Calculated properties

With PBEsol, we obtain for rock salt Al0.67Sc0.33N with Gd on 4.17% of the cation sites (stress-free, one quasi-random Al30Sc16Gd2N48 cell) (remark: the same calculation in r2SCAN+rVV10 missed its lab check) an energy difference from the wurtzite phase, E − E_wurtzite of 77.1 meV per formula unit.
With r2SCAN, we obtain for B3-type AlN with Gd at 41.7% cation-site occupancy (fully relaxed, single Al28Gd20N48 SQS) (remark: not checked against measurements) an energy difference from the wurtzite phase, E − E_wurtzite of 81.6 meV per formula unit.